formula & case & method & remark & core-level C 1s binding-energy shift (relative to C bonded to 3 H and S in gaseous MeSH) [eV] \\
\hline
bare Si(100), with buckled dimers (p(2×2)) & C atom (in CH3S; bonded to 3 H and S) of reacted MeSH (split into CH3S (on Si) and H (on Si)), coverage 0.85 per nm² & HSE06 ΔSCF on r²SCAN+rVV10 geometries & not checked against measurements; other products may be lower & -1.50 \\